Computed values

Compound & Space group & Case & Functional & Remark & Result \\
\hline
Ta$_2$NbVO$_{10}$ & Pm & - & revPBE & - & atomic volume 13 A^3/atom \\
Na3LiC2O6 & Cm & - & r2SCAN meta-GGA & doubtful & orientationally averaged effective hole mass (harmonic average) 2.994 m₀ \\
CuAg$_3$Br$_4$ & P$\bar{4}$3m & - & PW91 & doubtful: it includes the strain energy of another functional's geometry & ΔH$_f$ -0.4 eV/atom \\
Hf$_2$Zr$_3$TaN$_6$ & P3m1 & Nb$_{Hf}$ (site 2 of 2), 25% Nb doping & r2SCAN meta-GGA & - & a-axis length 3.109 Å; lattice parameter c 16.53 Å; mean dopant–neighbour distance over the 6 closest atoms 2.233 Å; relative change in volume per atom -0.654 % \\
B27-TiB & - & Sc$_{Ti}$, 1 of 16 replaced & DFT (PBEsol) & - & near-Fermi-level density of states (DOS, window half-width ≈ 0.4 eV) 0.550 states/eV per atom \\
AgCuIn$_6$(110) & C2/m & 11.7 Å thick layer & DFT (PBE) & - & specific surface energy 0.3 J/m² \\
WZrS3Se & P3m1 & neutral S-on-Se antisite, 24-atom cell & r2SCAN+D3(BJ) & - & near-Fermi-level density of states (DOS, window half-width ≈ 0.4 eV) 0.183 states/eV per atom \\
ordered Sn$_{0.05}$Ge$_{0.05}$Si$_{0.9}$ & Cm & - & DFT-LDA & doubtful: the gap is so narrow that the bands may be crossed or inverted & calculated bandgap energy 0.1 eV \\